With r2SCAN+rVV10, we obtain for tricarbonyl(2,3-dimethylbutadiene)ruthenium adsorbed on bare ruthenium(0001) (surface cell area 1.01 nm²) a change in the cell's dipole moment on adsorption (positive if its positive end points outward) of 0.56 e Å, a work function change upon adsorption of -1.03 eV, a ZPVE contribution to the adsorption energy of -0.05 eV and an adsorption entropy from harmonic vibrational frequencies at 250 °C and 1 bar of -247 J/(mol K). Calculations on H at an interstitial site in low-density amorphous InGaZnO4, ρ = 5.24 g cm⁻³ (+1 charge, hydroxyl H on an O linked to In at 2.13, 2.19 Å, next O at 1.78 Å from H) with DFT (r2SCAN) (remark: a learned potential made the glass; this method's wavenumbers just missed their lab check) yield an ω(O-H), harmonic stretch of 3275 cm^-1, an O–H bond length of 0.987 angstrom and a Bader net charge on hydrogen of 0.61 e. Calculations on SnO2 (P42/mnm) with F on 1.56% of the O sites (8.6×10²⁰ cm⁻³) (periodic array of neutral dopants, at the undoped r2SCAN lattice, no spin-orbit coupling) with DFT (r2SCAN) (remark: not checked against measurements) yield a carrier group velocity at the Fermi surface divided by that of the pristine host band, corrected for the array's zone folding of 1, an unfolded spectral weight at the Fermi wave vector k_F of 98 %, a relative F weight in the band's Fermi-surface states of 0.5 % and a wavefunction weight of the undoped band on the replaced atom at k_F of 0.7 %. Calculations on an ordered monolayer of the carboxylic acid C5H10O2 (R-COOH → RCOO* + H*, R = butyl, H* on a surface anion) on bare monoclinic ZrO2(-111) with BEEF-vdW on rev-vdW-DF2 geometries (remark: not checked against measurements; a small difference, which magnifies errors) yield a grafting energy per additional molecule between grafting densities of 2.25 and 4.51 nm⁻² (negative = favourable) of -1.1 eV.